Simulation summary

We ran r2SCAN on IrMn2 (#65) and found that its net moment is 0.00 μB/atom.
We ran r2SCAN+DMFT at 600 K with a U on the anions, paramagnetic, at long wavelengths on GaVO3 (R-3) (double counting: following, bands: r2scan, kelvin: 600, wavelength: 633) and found that its long-wave refractive index by DMFT is 1.96.
When Zn2NiAc (#63) is calculated with r2SCAN, the ratio of the second-greatest to the greatest of the three principal plasma energies is 0.81, the share of sunlight that a flat surface absorbs is 37 %, the transmittance of daylight through a film 10 nm thick is 23 %, the plasmonic quality −ε1/ε2 at 300 nm is 0.654, the reflectance at 300 nm is 55 % and the contrast of the reflectance between polarisations at 300 nm is 1 points.
We ran r2SCAN on HgMgSi2As4 (#82) and found that its calculated least direct gap is 1.14 eV.
We ran r2SCAN on AuRh3La4 (#25) and found that its shear modulus is 16 GPa and its Young's modulus is 45 GPa.
When AgGaSiO4 (R3c) is calculated with r2SCAN, of the electrons alone, at long wavelengths, the birefringence is 0.046 and the refractive index is 1.549.
When ZnThAsN (#129) is calculated with r2SCAN, the energy of formation is -1.32 eV/atom.
When a RhZrSb(110) slab (#216) is calculated with r2SCAN, the surface energy is 1.70 J/m2.
When Al2MgLi6 (#166) is calculated with r2SCAN, the volume is 17.2 Å³/atom.
When Cu3TiTe4 (P-43m) is calculated with r2SCAN+rVV10, the net moment is 0.00 μB/atom.
We ran r2SCAN+rVV10 on a NbSe5(011) slab (#12) and found that its surface energy is 0.22 J/m2.
When NbTi7N8 (#225) is calculated with r2SCAN+rVV10, the bulk modulus is 306 GPa.
When CuLiF2 (#166) is calculated with HSE06, the calculated least direct gap is 4.75 eV, the density is 4.09 g/cm³ and the energy above competing phases is 68 meV/atom.
We ran r2SCAN on a W5N6(10-13) slab (#193) and found that its work function is 4.34 eV.
When Ga2Zr4S (#12) is calculated with r2SCAN, the plasma energy in r2SCAN is 3.47 eV, the resistivity at 300 K of a square wire 8 nm wide in r2SCAN is 59.6 μΩ cm, the phonon-limited resistivity at 77 K by Ziman's formula in r2SCAN is 7.39 μΩ cm, the Drude lifetime of the electrons at 300 K in r2SCAN is 8.8 fs, the rise of the phonon-limited resistivity with temperature at 300 K is 0.363 % per K and the ratio of the highest to the lowest resistivity by direction in r2SCAN is 1.32.
We ran Boltzmann equation in the hybrid HSE06 on Cr3GaMg2S8 (#166) and found that its share of the lattice thermal conductivity that is tunnelling between modes at 300 K by the Boltzmann equation in HSE06 is 2.65 % and its mean width of the phonons, as a share of their frequency, at 300 K by the Boltzmann equation in HSE06 is 0.87 %.
We ran r2SCAN on AlZrCu2 (#123) and found that its calculated band gap is 0.00 eV.
When Rh4RuLa2B4 (#69) is calculated with first-order quasi-harmonic phonons in HSE06 (with r2SCAN's k-mesh correction), the volume at 300 K with vibrations by HSE06 is 14.15 Å³ per atom and the share of the positive part of the expansion at 300 K that modes with a negative Grüneisen parameter cancel, by HSE06 is 0.00 %.
When GaCsS3 (#14) is calculated with r2SCAN, the energy of formation is -1.00 eV/atom.
When Al2Cu4Y (#139) is calculated with r2SCAN, the bulk modulus is 120 GPa.
When α-Sn2Pd is calculated with r2SCAN+rVV10, the plasma frequency along a is 5.47 eV, the plasma frequency along b is 5.47 eV, the plasma frequency along c is 3.76 eV and the highest plasma frequency of any direction is 5.47 eV.
We ran r2SCAN on MnRb3H5 (#140) and found that its calculated least direct gap is 2.82 eV.
When Rb3GdBr6 (C2/c) is calculated with HSE06, the calculated least direct gap is 5.32 eV.
When FeSiB (Cmcm) (no spin) is calculated with r2SCAN, the energy of formation is 0.15 eV/atom.
When tetragonal TlS (#140) is calculated with HSE06 with spin-orbit coupling, the spin splitting at the conduction edge in HSE06 is 0.000 meV, the band gap with spin-orbit coupling in HSE06 is 1.04 eV, the spin splitting at the valence edge in HSE06 is 0.000 meV, the linear coefficient of the valence edge's spin splitting in HSE06 is 0.00 eV Å, the linear coefficient of the conduction edge's spin splitting in HSE06 is 0.00 eV Å and the excess of the least direct gap over the band gap with spin-orbit coupling in HSE06 is 0.21 eV. As measured, it has a band gap of 0.9 eV.
We ran r2SCAN on CdNaAs (#62) and found that its density is 5.16 g/cm³, its energy above competing phases is -101 meV/atom and its cohesive energy is 2.18 eV/atom.
When Ge2Te3 (#2) (carriers: electrons) is calculated with HSE06 with spin-orbit coupling where it matters, over all directions, the mean electron mass is 0.52 m_e.
We ran r2SCAN on GaTi3N (#63) and found that its phonon-limited resistivity at 300 K along the best direction in r2SCAN is 15.63 μΩ cm.
When AlCr3Ta2 (#166) is calculated with r2SCAN, the energy of formation is -0.07 eV/atom.
When VHgLiO4 (#113) is calculated with r2SCAN+rVV10, the bulk modulus is 67 GPa.
We ran r2SCAN on BiMg2FeO6 (R3) and found that its net moment is 0.00 μB/atom.
When Ga2Ni3Sr (#65) is calculated with r2SCAN, the density is 7.12 g/cm³, the energy above competing phases is 91 meV/atom, the cohesive energy is 3.87 eV/atom and the states at Fermi level is 0.64 per eV per atom.